Simulation summary

## a free-standing (001) film of 4 cation layers cut from tetragonal (P42/nmc) ZrO2, indexed on a 3.6 × 3.6 × 5.2 Å cell, with 2 H2O taken up on each face per 26 Å² cell
one-shot HSE06 on r²SCAN+rVV10 orbitals and geometries results
remark: not checked against measurements; it may have no barrier to the lower form; only metastable
energy with respect to the bulk monoclinic (P21/c) phase and isolated H2O at 0 K: 168.4 meV per cation

## substrate-free HfO2 film with a thickness of 4 cation layers, cut parallel to the (100) plane of the polar Pca21 crystal, polar axis c, with 2 H2O taken up on each face per 25 Å² cell
PBEsol on r²SCAN+rVV10 geometries results
remark: not checked against measurements
energy with respect to the bulk monoclinic (P21/c) phase and isolated H2O at 0 K: -9.4 meV per cation